Crystal, Symmetry, System, Functional, Remark, Result
FeSnPb, Ima2, no spin, r²SCAN+rVV10, doubtful: it includes the strain energy of another functional's geometry, energy relative to the ferromagnetic start 894.5 meV per Fe atom
Mg4AlSe5, I4/mmm, -, PBEsol, -, volume 20.1 Å³ per atom
Zr3AlTe, Cmcm, -, PET-OMAD-S (machine-learned potential), -, lowest optical phonon at the zone centre (negative if imaginary) 29.52 cm⁻¹
Hf2TiNb3C2, P3m1, -, PBEsol, -, density 9.464 g/cm³; mean distance to the nearest neighbour 2.390 Å; lattice constant a 3.088 Å; lattice constant c 15.04 Å; mean distance from the Nb site to its 3 nearest neighbours 2.175 Å